Calculated properties

PBEsol run on hcp elemental ruthenium, magnesium-vacancy complex (Mg(Ru)–v(Ru)), at the global minimum of its migration energy profile (remark: a rival form or path lies close; this method missed its lab check) finished: lowest principal value of the elastic dipole (positive if it expands the crystal) = -5.0 eV, middle principal value of the elastic dipole (positive if it expands the crystal) = -3.8 eV, highest principal value of the elastic dipole (positive if it expands the crystal) = 0.3 eV
rev-vdW-DF2 run on Nb_Mo in Mo(110) (site depth 2.1 Å) finished: height of Nb above the clean surface's top atoms = -2.12 Å, displacement of Nb from the lattice site = 0.00 Å, distance from Nb to the nearest Mo = 2.68 Å, Bader charge of Nb = 0.59 e, largest displacement of a host atom = 0.04 Å
PBEsol on r2SCAN+rVV10 geometries run on slab of hexagonal wurtzite AlN(0001) in contact on both sides with the N-terminated surface of short-circuited WN(0001) electrodes, 8 cation layers thick, NiAs-type WN strained to match the film, abrupt interfaces, single domain (remark: the same calculation in HSE06 missed its lab check; an electrode reconstructed; sensitive to spin) finished: electron barrier (interface that the polarization points away from) = 3.42 eV, electron barrier (interface that the polarization points toward) = 3.50 eV, hole barrier (interface that the polarization points away from) = 0.81 eV, hole barrier (interface that the polarization points toward) = 0.73 eV
r2SCAN+rVV10 run on hydroxylated m-ZrO₂(-111) with 4.5 bridging OH/nm², reaction C4H10O3P* + H2O → BuPO3H2 + OH* at a full inhibitor layer of butylphosphonic acid (bound by BuPO3H2 + OH* → PC4H10O3* + H2O; 4.5 per nm²), 1.33 nm² surface unit cell (remark: the reference surface relaxed to a lower form) finished: H-O distance at the transition state (a bond that the reaction forms) = 1.13 Å, O-Zr distance at the transition state (a bond that the reaction forms) = 2.31 Å, O-H distance at the transition state (a bond that the reaction breaks) = 1.30 Å, O-Zr distance at the transition state (a bond that the reaction breaks, shorter of two) = 2.18 Å, O-Zr distance at the transition state (a bond that the reaction breaks, longer of two) = 4.55 Å, lower bound on the transition state's imaginary frequency = 174 cm-1
r2SCAN+rVV10 run on amorphous Si2N2O with 1.7 NH2, 3.4 OH and 3.4 NH per nm², etch step (*NH)2(*O)SiF + HF(g) + NH3(g) → (*NH)(*O)SiF2 + *NH2 + NH3(g) (HF breaking the Si-N back bond, with NH3 as the proton's relay), at the Si that starts bonded to F at 1.59, O at 1.64, N at 1.69 and N at 1.71 Å, whose 1.71 Å bond breaks, 1.18 nm² cell (remark: one patch of a glass that a learned potential made; one site of one small amorphous model; the surface is metastable, as it has a lower form) finished: zero-point correction to the activation barrier (from the adsorbed state) = 0.00 eV, zero-point correction to the transition-state energy (relative to the separated reactants) = 0.16 eV, zero-point correction to the co-adsorption energy of both molecules before reaction = 0.16 eV
PBEsol run on Ti₂AlN (P6₃/mmc) finished: lattice constant a = 2.9641 Å, lattice constant c = 13.5338 Å [observed: a = 2.98, c = 13.61 Å (MAX phase)]
ωB97M-V//ωB97X-D3(BJ) run on splitting of RhBr(CO)₃⁺ in vacuum into neutral RhBr(CO)₂ and the CO cation (remark: not checked against measurements) finished: dissociation energy at 0 K = 6.69 eV
PBEsol run on cubic diamond (carbon), Hᵢ migration, path: the lowest for long-range travel, charge +1 (remark: the same calculation in r2SCAN missed its lab check) finished: migration volume (positive if pressure raises the barrier) = -0.7 Å³, slope of the migration barrier with tensile biaxial strain in the (001) plane = 35 meV/%, slope of the migration barrier with tensile strain under uniaxial stress along [110] (minimum over orientations) = -4 meV/%, slope of the migration barrier with tensile strain under uniaxial stress along [110] (maximum over orientations) = 37 meV/%
HSE06 on r2SCAN geometries run on indium gallium oxide (amorphous, 3 In per 1 Ga), Ga atom (bonded to 4 O; 3.31 Å from the defect) at interstitial H (charge +1; as a hydroxyl; nearest metals In at 2.8 Å, Ga at 2.9 Å, In at 2.9 Å, In at 3.1 Å and In at 3.1 Å) (remark: such values missed their lab check; a learned potential made the glass; includes a lasting rearrangement of the glass) finished: quadrupole coupling C_Q of ⁷¹Ga = -11.4 MHz
LDA run on perovskite SrTiO3 with 1 Ba for Sr in 4 formula units, (110) film at -2% biaxial strain, space group Pmm2, pseudocubic axes a ≤ b (remark: the same calculation in r2SCAN+rVV10 missed its lab check; functionals disagree on how polar it is; for one orientation of the dopants; the cell is polar, so this may be a frozen ferroelectric's response; r2SCAN+rVV10 missed a lab check of how strain shifts anatase's soft mode; omits the quantum motion that keeps real SrTiO3 non-polar) finished: soft-mode frequency along a = 54 cm-1, soft-mode frequency along b = 54 cm-1, soft-mode frequency along c = 143 cm-1, soft-mode share of the ionic permittivity along a = 0.30, soft-mode share of the ionic permittivity along b = 0.30, soft-mode share of the ionic permittivity along c = 0.31
DD-r2SCAN run on monoclinic HfO2 (P21/c), N on O's site, in its lowest form at each charge (remark: the supercell may bias an open shell's anisotropy; not checked against measurements) finished: slope of the formation energy with tensile biaxial strain in the (001) plane (charge +2, Fermi level at the valence band top) = -32 meV/%, slope of the formation energy with tensile strain under uniaxial stress along [100] (charge +2, Fermi level at the valence band top) = 20 meV/%
HISS run on two H on one O site, (2H)_O, in amorphous InGaZnO₄ with a low density of 5.24 g/cm³, Fermi level at E_c, μ referenced to ½E[O₂] and ½E[H₂] (remark: a learned potential made the glass; not checked against measurements) finished: standard deviation over sites of the formation energy (charge +2) = 0.35 eV, standard deviation over sites of the formation energy (charge 0) = 0.36 eV
ωB97M-V//PBE0-D3(BJ) run on the gas-phase reaction Cu2(iPr-amd)2 → 2 Cu(iPr-amd), iPr-amd: N,N'-diisopropylacetamidinate (remark: not checked against measurements) finished: dissociation enthalpy at 298 K = 393.5 kJ/mol
r2SCAN run on amorphous indium gallium zinc oxide with an atomic ratio of In:Ga:Zn = 2:2:1, O atom (bonded to 1 In and 2 Ga; 3.96 Å from the defect) at interstitial H (charge -1; as H on metal; nearest metals In at 1.7 Å, In at 3.1 Å, In at 3.2 Å, Ga at 3.4 Å and Ga at 3.5 Å) (remark: such values missed their lab check; a learned potential made the glass; usually not the lowest form at this charge; includes a lasting rearrangement of the glass; the sign means little, as η is near 1) finished: quadrupole coupling C_Q of ¹⁷O = -4.21 MHz, field-gradient asymmetry η = 0.90
PBEsol run on β-Si3N4(0001) with 6.0 NH2 and 6.0 NH per nm², band of the antisymmetric Mo-F stretch of F bonded to Mo (2 modes per cell) at the reacting site after the step N-MoF5* + N2H4 → N-MoF4(NHNH2)* + HF (earlier: MoF6 binds at N-H and loses F as HF; one surface proton had also moved), 1.5 nm² cell (remark: not checked against measurements; the product may have lower forms; less sure, as it couples to atoms that were held) finished: infrared intensity (per cell, field normal to the surface) = 90 km/mol
r2SCAN ΔSCF on r2SCAN+rVV10 geometries run on bare cubic TaN(100), distorted, O atom (bonded to C, and to Ta of the surface) of intact adsorbed acetic acid, coverage 0.65 per nm² (remark: not checked against measurements; the thin slab distorts; the surface is metastable, as it has a lower form; the slab is probably too thin, so it may be 0.4 eV off; at best metastable, as a reacted form is lower) finished: core-level O 1s binding-energy shift (relative to O bonded to C in gaseous AcOH, after adding the adsorbate-free surface's work function) = -3.09 eV, initial-state part of the O 1s shift (relative to O bonded to C in gaseous AcOH, after adding the adsorbate-free surface's work function) = -0.06 eV, final-state (screening) part of the O 1s shift (relative to O bonded to C in gaseous AcOH, after adding the adsorbate-free surface's work function) = -3.03 eV
ωB97X-D3(BJ) run on gaseous Ge(O)Me, name: methyloxogermanium finished: Hirshfeld charge on the Ge atom = 0.41 e, Hirshfeld charge on the O atom = -0.41 e, Hirshfeld charge on the methyl ligand = 0.00 e, Hirshfeld spin population on the Ge atom = 0.44, Hirshfeld spin population on the O atom = 0.33, Hirshfeld spin population on the methyl ligand = 0.23
r2SCAN-D4//ωB97X-D3(BJ) run on gas-phase negative ion formation via e⁻ + HfF₃Cl → HfF₂Cl + F⁻ (remark: not checked against measurements) finished: thermochemical threshold energy at 0 K = 3.61 eV
ωB97M-V/SMD//B3LYP-D4 run on hydrolytic scission of the Si–Si bond of the silicon model cluster Si(SiH₃)(OH)₂-SiH₃ in water with assistance from ethylenediamine (EDA), 3 added explicit waters, c(etchant) = 1 mol/L, along the associative path (remark: this method missed its lab check) finished: electronic energy of the reactant complex relative to the separated reactants = -60.5 kJ/mol, electronic energy of the first transition state relative to the separated reactants (Si-O forms and 2 H transfers) = -17.3 kJ/mol, electronic energy of the first intermediate relative to the separated reactants (adduct) = -42.9 kJ/mol, electronic energy of the second transition state relative to the separated reactants (Si-Si breaks) = -37.6 kJ/mol, electronic energy of the second intermediate relative to the separated reactants (with the bond broken and a new group on the center) = -56.7 kJ/mol, electronic energy of the third transition state relative to the separated reactants (H transfer) = -51.9 kJ/mol
HSE06 run on bixbyite scandium sesquioxide, substitutional tungsten on the scandium site (W(Sc)), at the 8a Wyckoff position with 6 O nearest neighbours, average distance 2.12 Å (remark: spin-orbit coupling matters here, and is left out; less sure for a partly filled d or f shell; the host's gap may be too narrow) finished: transition level above valence band (+3/+2) = 2.70 eV, transition level below conduction band (+3/+2) = 3.02 eV, transition level above valence band (+2/+1) = 3.45 eV, transition level below conduction band (+2/+1) = 2.26 eV, transition level above valence band (+1/0) = 4.03 eV, transition level below conduction band (+1/0) = 1.68 eV
LAK on r2SCAN geometries run on amorphous indium gallium zinc oxide with an atomic ratio of In:Ga:Zn = 4:2:3, Zn atom (bonded to 4 O; 3.60 Å from the defect) at interstitial H (charge -1; as a hydroxyl; nearest metals Ga at 2.4 Å, Zn at 2.5 Å, Ga at 2.8 Å, Ga at 2.9 Å and In at 3.0 Å) (remark: such values missed their lab check; a learned potential made the glass; it may ionize in a larger cell; metals trap two of the electrons, and in HSE06 such forms are almost never as stable as charge +1; includes a lasting rearrangement of the glass) finished: quadrupole coupling C_Q of ⁶⁷Zn = -13.6 MHz
optB88-vdW//rev-vdW-DF2 run on reaction Ir(acac)3(g) + AlH3(N(CH3)3)(g) → IrAl(s) + 6 C2H4(g) + 3 HCHO(g) + HCN(g) + 2 CO(g) + H2O(g), acac: acetylacetonate (remark: this method missed its lab check, putting depositions too far uphill) finished: electronic reaction energy = 8.08 eV, reaction free energy with each gas at 1 bar (200 °C) = -1.23 eV, reaction free energy with each gas at 1 bar (300 °C) = -2.99 eV, reaction free energy with each gas at 1 bar (400 °C) = -4.74 eV
PBE0-D3(BJ) on r2SCAN+rVV10 geometries run on Si₄₄N₆₂H₂₆ model of a-SiN:H with 20% hydrogen content, reaction Si-N + H2O → Si-OH + H-N of one molecule with one Si-N bond, for one representative 1.76 Å Si–N bond, attacked Si coordinated by 4 N, leaving N by 3 Si, at 120° and 122° to the breaking bond (remark: not checked against measurements; the glass is a bond-switching model) finished: energy of the molecule beside the bond before it reacts (relative to the free gas and the empty glass) = -0.36 eV
PBE0-D3(BJ) run on gas-phase reaction HfCp2Cl2 + NH3 → HfCpCl2(NH2) + CpH finished: magnitude of the transition state's imaginary frequency = 862 cm-1, N-H distance in the transition state (breaking bond) = 1.511 Å, Hf-C distance in the transition state (breaking bond) = 3.800 Å, C-H distance in the transition state (forming bond) = 1.275 Å, Hf-N distance in the transition state (forming bond) = 2.128 Å
r2SCAN+rVV10//rev-vdW-DF2 run on *BHF₂ → *BHF + *F over Rh(111) (remark: the same calculation in rev-vdW-DF2 missed its lab check; only an estimate, as no saddle converged; the slab's lower magnetic state isn't used; a reactant or product has no intact minimum) finished: energy of the transition state relative to the gas-phase reactant = -0.23 eV
HSE06 run on c-elemental silicon, substitutional sulfur impurity paired with nickel at an interstitial site (S(Si)–Niᵢ), N↑ − N↓ equivalent to 0 μB at q = +2 and 1 μB at q = +1 finished: mass-weighted displacement ΔQ between the charge states (+2/+1) = 1.66 amu^½ Å, largest displacement of an atom between the charge states (+2/+1) = 0.21 Å
ωB97M-V//PBE0-D3(BJ) run on gas-phase reaction [Re(CO)5]2 → 2 Re(CO)5 (remark: not checked against measurements; the dimer is a loose pair) finished: dissociation enthalpy at 298 K = 246.3 kJ/mol, Gibbs energy of reaction at 298 K and 1 bar = 182 kJ/mol, Gibbs energy of reaction at 500 K and 1 bar = 135 kJ/mol, Gibbs energy of reaction at 700 K and 1 bar = 89 kJ/mol
PBE0-D3(BJ)//ωB97X-D3(BJ) run on gas-phase dissociative ionization e⁻ + Hdmamp → dmamp + H⁺ + 2 e⁻, parent molecule: 1-dimethylamino-2-methyl-2-propanol, dmamp: 1-dimethylamino-2-methyl-2-propoxyl radical finished: thermochemical threshold energy at 0 K = 17.85 eV
r2SCAN+rVV10 run on Re(0001) with 1.0 Cl/nm² on the terrace, etch step *ReCl3 + *Cl → ReCl4(g) (the Re is an adatom, and takes Cl from the terrace), surface unit cell of 1.05 nm² (remark: not checked against measurements; the open-shell product is less sure) finished: reaction energy (to the separated products) = 6.05 eV, desorption energy of the gaseous product = 5.46 eV
PBEsol on HSE06 geometries run on sapphire (aluminum(III) oxide), missing aluminum atom paired with hydrogen at an interstitial site (v(Al)–Hᵢ), charge -1, spin 1/2, about C1 symmetry, nucleus: Al with 6 O at 1.84 to 1.99 Å, 1.87 Å from the atom with the most spin finished: quadrupole coupling eQVzz/h of ²⁷Al = -1.81 MHz, net spin on the atom (in its Voronoi cell) = -0.002 electrons
PBEsol on r2SCAN geometries run on Ca atom inserted into amorphous Al₂O₃, charge: +2, configurational average over supercells (remark: not checked against measurements; a learned potential made the glass; may be too low, as a lower state was found) finished: barrier to migrate 10 Å from its lowest site = 3.77 eV
r2SCAN+rVV10 run on α-cristobalite SiO₂(101) with 4.9 single Si-OH groups per nm², reaction O-Hf(C5H5)(NMe2)2* + MeOH → O-Hf(C5H5)(NMe2)(OMe)* + HNMe2 (co-reactant's ligand exchange; following O-H* + HfCp(NMe2)3 → O-Hf(C5H5)(NMe2)2* + HNMe2; the grafted Hf is bonded to one O of the surface), surface cell area 1.63 nm² finished: zero-point correction to the adsorption energy before reaction = 0.08 eV, zero-point correction to the reaction energy (from the separated reactants to the separated products) = 0.02 eV